Computed values

Pb2ZrTiO6 [R3m], Br on O's site, on the 9b site with 1 Ti + 1 Zr neighbours at a mean 2.05 Å by DD-RSH-CAM (remark: this charge state isn't settled) => nearest-neighbor Br-Ti distance (charge state +1) 2.44 Å, Br dopant offset from the lattice site at q = +1 0.32 Å, nearest-neighbor Br-Ti distance (charge state 0) 2.39 Å, Br dopant offset from the lattice site at q = 0 0.33 Å